Simulation summary

At the ωB97M-V//ωB97X-D3(BJ) level, the gas-phase ligand-exchange reaction Sn(CH3)Cl3 + Al(CH3)3 → Sn(CH3)2Cl2 + Al(CH3)2Cl (remark: not checked against measurements) shows an activation enthalpy at 298 K (from separated reactants, singlet path) of -1.2 kJ/mol.

At the PBE0-D3(BJ)//ωB97X-D3(BJ) level, the protonolysis reaction WCl5 + CH3C(O)OH → W(CH3C(O)O)Cl4 + HCl in the gas phase (remark: the same calculation in ωB97M-V missed its lab check on activation energies; part of the path wasn't followed, so the barrier may be higher; strong spin-orbit coupling is left out) shows an activation enthalpy at 298 K (from separated reactants, doublet path) of -1.6 kJ/mol.

According to PBE0-D3(BJ)//ωB97X-D3(BJ), the gas-phase formation of IrH(acac)(PH2)(CO)2 from Ir(acac)(CO)2 and PH3 via oxidative addition (acac: acetylacetonate) (remark: the same calculation in ωB97M-V missed its lab check on activation energies) has an activation enthalpy at 298 K (from separated reactants, singlet path) of 77.1 kJ/mol.

At the r²SCAN-D4//ωB97X-D3(BJ) level, the gas-phase reaction Rh(C5H5)(C4H6) + HBr → Rh(CH2CHCHCH2)Br + C5H6 (remark: the same calculation in ωB97M-V missed its lab check on activation energies; the saddle lies below the separated products) shows an activation enthalpy at 298 K (from separated reactants, singlet path) of 59.7 kJ/mol.

According to PBE0-D3(BJ)//ωB97X-D3(BJ), the gas-phase protolysis NbI5 + CH3CH(CH3)OH → Nb(CH3CH(CH3)O)I4 + HI (remark: the same calculation in ωB97M-V missed its lab check on activation energies) has an activation enthalpy at 298 K (from separated reactants, singlet path) of -4.4 kJ/mol.

According to PW6B95-D3(BJ)//ωB97X-D3(BJ), the gas-phase oxidative addition Mo(C6H6)(CO)2 + CH4 → MoH(C6H6)(CH3)(CO)2 (remark: the same calculation in ωB97M-V missed its lab check on activation energies; part of the path wasn't followed, so the barrier may be higher) has an activation enthalpy at 298 K (from separated reactants, singlet path) of 41.6 kJ/mol.

At the PW6B95-D3(BJ)//ωB97X-D3(BJ) level, the gas-phase ligand-exchange reaction Si(OCH3)4 + Zn(C2H5)2 → Si(CH2CH3)(OCH3)3 + Zn(C2H5)(CH3O) (remark: not checked against measurements) shows an activation enthalpy at 298 K (from separated reactants, singlet path) of 61.7 kJ/mol.

At the PW6B95-D3(BJ)//ωB97X-D3(BJ) level, the abstraction Pt(CH3)2(CO)2(g) + O(g) → Pt(CH2)(CH3)(CO)2(g) + OH(g) (remark: the same calculation in ωB97M-V missed its lab check on activation energies) shows an activation enthalpy at 298 K (from separated reactants, triplet path) of -3.6 kJ/mol.